With r²SCAN, we obtain for CuBS2 in I-42d a lattice contribution to the thermal conductivity along a at 300 K (Boltzmann transport, r2SCAN functional) of 10.99 W/(m·K), a r2SCAN lattice thermal conductivity κL in the b direction at 300 K from the phonon Boltzmann equation of 10.99 W/(m·K), a phonon thermal conductivity along the c axis at 300 K from r2SCAN Boltzmann transport calculations of 12.80 W/(m·K), a phonon mean free path at 50% cumulative lattice thermal conductivity at 300 K (BTE, r2SCAN) of 220.7 nm, an isotopically pure average lattice thermal conductivity at 300 K (r2SCAN, BTE) of 11.76 W/(m·K) and a four-phonon (4ph) share of scattering among the phonons responsible for heat transport at 300 K from the Peierls–Boltzmann equation in r2SCAN of 8.1 %.
With r2SCAN+rVV10, we obtain for stannite Cu2CdSiTe4 a lattice contribution to the thermal conductivity along a at 300 K (Boltzmann transport, r2SCAN functional) of 5.43 W/(m·K), a r2SCAN lattice thermal conductivity κL in the b direction at 300 K from the phonon Boltzmann equation of 5.43 W/(m·K), a phonon thermal conductivity along the c axis at 300 K from r2SCAN Boltzmann transport calculations of 4.28 W/(m·K), a phonon mean free path at 50% cumulative lattice thermal conductivity at 300 K (BTE, r2SCAN) of 121.6 nm, an isotopically pure average lattice thermal conductivity at 300 K (r2SCAN, BTE) of 5.12 W/(m·K) and a four-phonon (4ph) share of scattering among the phonons responsible for heat transport at 300 K from the Peierls–Boltzmann equation in r2SCAN of 17.0 %.
With r²SCAN, we obtain for V5S8 in C2/m (remark: without scattering by spins) a lattice contribution to the thermal conductivity along a at 300 K (Boltzmann transport, r2SCAN functional) of 5.09 W/(m·K), a r2SCAN lattice thermal conductivity κL in the b direction at 300 K from the phonon Boltzmann equation of 7.12 W/(m·K), a phonon thermal conductivity along the c axis at 300 K from r2SCAN Boltzmann transport calculations of 6.03 W/(m·K), an isotopically pure average lattice thermal conductivity at 300 K (r2SCAN, BTE) of 6.65 W/(m·K) and a largest eigenvalue of κ_lat (r2SCAN, phonon BTE, T = 300 K) of 7.72 W/(m·K).
Calculations on Mg2TeSe in R3m with r2SCAN+rVV10 yield a lattice contribution to the thermal conductivity along a at 300 K (Boltzmann transport, r2SCAN functional) of 12.97 W/(m·K), a r2SCAN lattice thermal conductivity κL in the b direction at 300 K from the phonon Boltzmann equation of 12.97 W/(m·K), a phonon thermal conductivity along the c axis at 300 K from r2SCAN Boltzmann transport calculations of 10.34 W/(m·K), a phonon mean free path at 50% cumulative lattice thermal conductivity at 300 K (BTE, r2SCAN) of 81.6 nm, an isotopically pure average lattice thermal conductivity at 300 K (r2SCAN, BTE) of 12.80 W/(m·K) and a four-phonon (4ph) share of scattering among the phonons responsible for heat transport at 300 K from the Peierls–Boltzmann equation in r2SCAN of 16.3 %.
With r²SCAN, we obtain for K2PdS2 in Immm a lattice contribution to the thermal conductivity along a at 300 K (Boltzmann transport, r2SCAN functional) of 7.05 W/(m·K), a r2SCAN lattice thermal conductivity κL in the b direction at 300 K from the phonon Boltzmann equation of 1.95 W/(m·K), a phonon thermal conductivity along the c axis at 300 K from r2SCAN Boltzmann transport calculations of 1.90 W/(m·K), a phonon mean free path at 50% cumulative lattice thermal conductivity at 300 K (BTE, r2SCAN) of 14.5 nm, an isotopically pure average lattice thermal conductivity at 300 K (r2SCAN, BTE) of 3.69 W/(m·K) and a four-phonon (4ph) share of scattering among the phonons responsible for heat transport at 300 K from the Peierls–Boltzmann equation in r2SCAN of 14.2 %.
Calculations on Ba3Sr4O7 in Immm with r²SCAN yield a lattice contribution to the thermal conductivity along a at 300 K (Boltzmann transport, r2SCAN functional) of 2.54 W/(m·K), a r2SCAN lattice thermal conductivity κL in the b direction at 300 K from the phonon Boltzmann equation of 2.14 W/(m·K), a phonon thermal conductivity along the c axis at 300 K from r2SCAN Boltzmann transport calculations of 1.96 W/(m·K), a phonon mean free path at 50% cumulative lattice thermal conductivity at 300 K (BTE, r2SCAN) of 10.5 nm, an isotopically pure average lattice thermal conductivity at 300 K (r2SCAN, BTE) of 2.22 W/(m·K) and a four-phonon (4ph) share of scattering among the phonons responsible for heat transport at 300 K from the Peierls–Boltzmann equation in r2SCAN of 16.3 %.
Calculations on MgBe2N2 in P-3m1 with r²SCAN yield a lattice contribution to the thermal conductivity along a at 300 K (Boltzmann transport, r2SCAN functional) of 47.03 W/(m·K), a r2SCAN lattice thermal conductivity κL in the b direction at 300 K from the phonon Boltzmann equation of 47.03 W/(m·K), a phonon thermal conductivity along the c axis at 300 K from r2SCAN Boltzmann transport calculations of 27.34 W/(m·K), a phonon mean free path at 50% cumulative lattice thermal conductivity at 300 K (BTE, r2SCAN) of 39.3 nm, an isotopically pure average lattice thermal conductivity at 300 K (r2SCAN, BTE) of 42.49 W/(m·K) and a four-phonon (4ph) share of scattering among the phonons responsible for heat transport at 300 K from the Peierls–Boltzmann equation in r2SCAN of 4.0 %.
With r²SCAN, we obtain for K3Cu3P2 in R-3m a lattice contribution to the thermal conductivity along a at 300 K (Boltzmann transport, r2SCAN functional) of 1.25 W/(m·K), a r2SCAN lattice thermal conductivity κL in the b direction at 300 K from the phonon Boltzmann equation of 1.25 W/(m·K), a phonon thermal conductivity along the c axis at 300 K from r2SCAN Boltzmann transport calculations of 1.06 W/(m·K), a phonon mean free path at 50% cumulative lattice thermal conductivity at 300 K (BTE, r2SCAN) of 11.3 nm, an isotopically pure average lattice thermal conductivity at 300 K (r2SCAN, BTE) of 1.19 W/(m·K) and a four-phonon (4ph) share of scattering among the phonons responsible for heat transport at 300 K from the Peierls–Boltzmann equation in r2SCAN of 25.9 %.
With r²SCAN, we obtain for pyrite-type zinc peroxide a lattice contribution to the thermal conductivity along a at 300 K (Boltzmann transport, r2SCAN functional) of 12.86 W/(m·K), a r2SCAN lattice thermal conductivity κL in the b direction at 300 K from the phonon Boltzmann equation of 12.86 W/(m·K), a phonon thermal conductivity along the c axis at 300 K from r2SCAN Boltzmann transport calculations of 12.86 W/(m·K), a phonon mean free path at 50% cumulative lattice thermal conductivity at 300 K (BTE, r2SCAN) of 51.2 nm, an isotopically pure average lattice thermal conductivity at 300 K (r2SCAN, BTE) of 13.15 W/(m·K) and a four-phonon (4ph) share of scattering among the phonons responsible for heat transport at 300 K from the Peierls–Boltzmann equation in r2SCAN of 5.7 %.
With r2SCAN+rVV10, we obtain for NbBr2Cl2 in Immm a lattice contribution to the thermal conductivity along a at 300 K (Boltzmann transport, r2SCAN functional) of 4.69 W/(m·K), a r2SCAN lattice thermal conductivity κL in the b direction at 300 K from the phonon Boltzmann equation of 0.72 W/(m·K), a phonon thermal conductivity along the c axis at 300 K from r2SCAN Boltzmann transport calculations of 0.53 W/(m·K), a phonon mean free path at 50% cumulative lattice thermal conductivity at 300 K (BTE, r2SCAN) of 12.7 nm, an isotopically pure average lattice thermal conductivity at 300 K (r2SCAN, BTE) of 2.01 W/(m·K) and a four-phonon (4ph) share of scattering among the phonons responsible for heat transport at 300 K from the Peierls–Boltzmann equation in r2SCAN of 26.1 %.
With r²SCAN, we obtain for chalcopyrite CuBSe2 a lattice contribution to the thermal conductivity along a at 300 K (Boltzmann transport, r2SCAN functional) of 6.92 W/(m·K), a r2SCAN lattice thermal conductivity κL in the b direction at 300 K from the phonon Boltzmann equation of 6.92 W/(m·K), a phonon thermal conductivity along the c axis at 300 K from r2SCAN Boltzmann transport calculations of 7.93 W/(m·K), a phonon mean free path at 50% cumulative lattice thermal conductivity at 300 K (BTE, r2SCAN) of 100.3 nm, an isotopically pure average lattice thermal conductivity at 300 K (r2SCAN, BTE) of 7.52 W/(m·K) and a four-phonon (4ph) share of scattering among the phonons responsible for heat transport at 300 K from the Peierls–Boltzmann equation in r2SCAN of 6.5 %.
With r²SCAN, we obtain for pyrochlore lutetium stannate a lattice contribution to the thermal conductivity along a at 300 K (Boltzmann transport, r2SCAN functional) of 2.41 W/(m·K), a r2SCAN lattice thermal conductivity κL in the b direction at 300 K from the phonon Boltzmann equation of 2.41 W/(m·K), a phonon thermal conductivity along the c axis at 300 K from r2SCAN Boltzmann transport calculations of 2.41 W/(m·K), a phonon mean free path at 50% cumulative lattice thermal conductivity at 300 K (BTE, r2SCAN) of 18.5 nm, an isotopically pure average lattice thermal conductivity at 300 K (r2SCAN, BTE) of 2.42 W/(m·K) and a four-phonon (4ph) share of scattering among the phonons responsible for heat transport at 300 K from the Peierls–Boltzmann equation in r2SCAN of 17.7 %.